{"compound": "monoclinic-phase HfO₂ (1̄11), bare prior to replacing O with 2 Br (3.1 per square nanometre)", "system": "recoil ejection of HfBr from the surface, outward-normal kick to the whole HfBr group incl. shared ligands, 4 Hf-O, 1 Hf-Br and 1 Br-Hf bonds to the surface, Hf 2.50 Å below the highest atom, 1.31 nm² cell, 0 K, one trajectory, 27.44 eV recoil", "method": "r2SCAN molecular dynamics", "increase in potential energy at t = 13.03 fs [eV]": 2.05, "increase in potential energy at t = 23.35 fs [eV]": 4.14, "increase in potential energy at t = 36.22 fs [eV]": 5.97, "increase in potential energy at t = 49.63 fs [eV]": 7.43, "increase in potential energy at t = 65.52 fs [eV]": 9.57, "increase in potential energy at t = 81.68 fs [eV]": 11.30}